Calculated properties

compound  system  functional  remark  result
solid Sc(hfac)3  molecular crystal, SG P-3, 6 f.u./primitive cell, hypothetical packing modeled on the Mo analog  rev-vdW-DF2  this method missed its lab check on differences between like compounds; this functional's sublimation energies depend on the pseudopotentials  magnitude of the static lattice energy (vibrations neglected) 127.3 kJ/mol; ΔH_sub(298 K) 121.6 kJ/mol; E(unrelaxed isolated molecule) − E(crystal per molecule) 131.4 kJ/mol; single-molecule energy change on optimisation in vacuo from the solid-state geometry -4.1 kJ/mol
solid W(C5H15N2Si)(NtBu)2Br (C5H15N2Si has SMILES CN(C)[N-][Si](C)(C)C)  ordered representation of a disordered molecular crystal, in space group P21/c, primitive cell containing 4 formula units  r2SCAN+rVV10//rev-vdW-DF2  the same calculation in rev-vdW-DF2 missed its lab check on differences between like compounds  magnitude of the static lattice energy (vibrations neglected) 118.6 kJ/mol; enthalpy of sublimation at 298 K, estimated as the static sublimation energy minus 2RT 113.6 kJ/mol
the sublimation 1/2 Zn2(S2CNEt2)4(s) → ZnC10H20N2S4(g)  molecular crystal, space group P21/c, 2 formula units per primitive cell  rev-vdW-DF2  this method missed its lab check on differences between like compounds; this functional's sublimation energies depend on the pseudopotentials  magnitude of the static lattice energy (vibrations neglected) 159.6 kJ/mol; ΔH_sub(298 K) 155.9 kJ/mol
sublimation Ti2(C3H9NSi)2(C5H4Me)2Cl2(s) → Ti2(C3H9NSi)2(C5H4Me)2Cl2(g) (C3H9NSi has SMILES C[Si](C)(C)[N-2])  crystalline molecular solid, P-421c symmetry, primitive-cell Z = 4  r2SCAN-D4//rev-vdW-DF2  the same calculation in rev-vdW-DF2 missed its lab check on differences between like compounds  magnitude of the static lattice energy (vibrations neglected) 126.7 kJ/mol; enthalpy of sublimation at 298 K, estimated as the static sublimation energy minus 2RT 121.7 kJ/mol; D4 dispersion contribution to the static sublimation energy 85.3 kJ/mol
sublimation 1/2 Al2(C5H9O2)2(Et)4(s) → AlC9H19O2(g) (C5H9O2 has SMILES [O-]CC1CCCO1)  crystalline molecular solid, P21/c symmetry, primitive-cell Z = 4  r2SCAN-D4//rev-vdW-DF2  the same calculation in rev-vdW-DF2 missed its lab check on differences between like compounds  magnitude of the static lattice energy (vibrations neglected) 149.7 kJ/mol; enthalpy of sublimation at 298 K, estimated as the static sublimation energy minus 2RT 144.7 kJ/mol
sublimation 1/2 Ga2(NEt2)2H4(s) → GaC4H12N(g)  molecular crystal, SG P21/c, 2 f.u./primitive cell, hypothetical packing modeled on the Al analog  rev-vdW-DF2  this method missed its lab check on differences between like compounds; this functional's sublimation energies depend on the pseudopotentials  magnitude of the static lattice energy (vibrations neglected) 134.5 kJ/mol; enthalpy of sublimation at 298 K, estimated as the static sublimation energy minus 2RT 129.6 kJ/mol
solid Al(C7H13N)Cl2H (SMILES of C7H13N: C1CN2CCC1CC2)  molecular crystal, space group P21/c, hypothetical packing copied from the Ga analogue  PBE0-D4//rev-vdW-DF2  the same calculation in rev-vdW-DF2 missed its lab check on differences between like compounds  magnitude of the static lattice energy (vibrations neglected) 99.6 kJ/mol; ΔH_sub(298 K) 95.0 kJ/mol; D4 dispersion contribution to the static sublimation energy 84.1 kJ/mol
sublimation Ga2(C2H6NO)2(Me)4(s) → Ga2(C2H6NO)2(Me)4(g) (C2H6NO has SMILES CN(C)[O-])  crystalline molecular solid, P21/c symmetry, primitive-cell Z = 2  PBE0-D4//rev-vdW-DF2  the same calculation in rev-vdW-DF2 missed its lab check on differences between like compounds  magnitude of the static lattice energy (vibrations neglected) 100.9 kJ/mol; ΔH_sub(298 K) 95.8 kJ/mol; D4 dispersion contribution to the static sublimation energy 102.4 kJ/mol